Simulation summary

At the r2SCAN on HSE06 geometries level, the V_Ga-Sn_Ga associate in α-GaN (q = +1, S = 3/2, approximate Cs symmetry) (remark: the ground state is unsure) shows a N↑ − N↓ summed over all Ga atoms of -0.04 electrons, a N↑ − N↓ summed over all N atoms of 3.05 electrons and a N↑ − N↓ summed over all Sn atoms of 0.00 electrons. At the r2SCAN on HSE06 geometries level, the V_P-Mg_Ga associate in cubic GaP (q = -3, S = 1/2, approximate Cs symmetry) shows a N↑ − N↓ summed over all Ga atoms of 0.54 electrons, a N↑ − N↓ summed over all Mg atoms of 0.06 electrons and a N↑ − N↓ summed over all P atoms of 0.40 electrons. According to hybrid DFT (HSE06), Li on Ga's site next to Zr on Ga's site in β-Ga2O3 (C2/m) (charge 0, spin 1/2, on the Ga site with 4 O at a mean 1.84 Å and the Ga site with 6 O at a mean 2.00 Å, about C1 symmetry) has a N↑ − N↓ summed over all Ga atoms of -0.02 electrons, a N↑ − N↓ summed over all Li atoms of 0.00 electrons, a N↑ − N↓ summed over all O atoms of 1.02 electrons and a N↑ − N↓ summed over all Zr atoms of 0.00 electrons. At the DD-PBE0 on HSE06 geometries level, the Ga_Mg-Ga_Mg associate in MgO (Fm-3m, no. 225) (charge state +1, total spin 1/2, approximate point group C2v) (remark: this charge is never the stable one) shows a N↑ − N↓ summed over all Ga atoms of 0.39 electrons, a N↑ − N↓ summed over all Mg atoms of 0.09 electrons and a N↑ − N↓ summed over all O atoms of 0.52 electrons. According to r2SCAN on HSE06 geometries, Ga on In's site next to Ga on In's site in bixbyite In2O3 (Ia-3) (charge +1, spin 1/2, on the In site with 6 O at a mean 2.18 Å and the In site with 6 O at a mean 2.19 Å, about C1 symmetry) has a N↑ − N↓ summed over all Ga atoms of -0.01 electrons, a N↑ − N↓ summed over all In atoms of -0.02 electrons and a N↑ − N↓ summed over all O atoms of 1.03 electrons.